Simulation summary

| crystal | system | method | remark | mean reaction energy (from zero up to this coverage) [eV] |
|---|---|---|---|---|
| H-terminated 4H-SiC(0001) (one H per top Si) with 9.2 H per nm² replaced by Br | reaction H(surface) + 1/2 Br2(g) → Br(surface) + 1/2 H2(g), 0.98 nm² supercell | rev-vdW-DF2//r²SCAN+rVV10 | r2SCAN+rVV10 missed its lab check on metals; a rebuilt layer, which a real surface needn't reach; on the hexagonally stacked one of this polytype's two terraces | -0.75 |
| restructured clean m-ZrO₂(001) after substituting 2 Br for each of 2.8 O atoms per nm² | reaction O(surface) + Br2(g) → 2 Br(surface) + 1/2 O2(g), 1.07 nm² supercell | r²SCAN+rVV10 | not checked against measurements; a rebuilt layer, which a real surface needn't reach | -0.54 |
| I adsorbed on clean Si(100)-p(2×2) with tilted dimers, 6.8 atoms/nm² | reaction HI(g) → I(surface) + 1/2 H2(g), 1.18 nm² supercell | r²SCAN+rVV10 | this method missed its lab check on metals | -1.88 |
| 21.7 O per nm² adsorbed on fully H-capped Ge(111) (one H on every topmost Ge) | reaction O(g) → O(surface), 1.25 nm² supercell | HSE06//r²SCAN+rVV10 | r2SCAN+rVV10 missed its lab check on metals; a rebuilt layer, which a real surface needn't reach | -5.20 |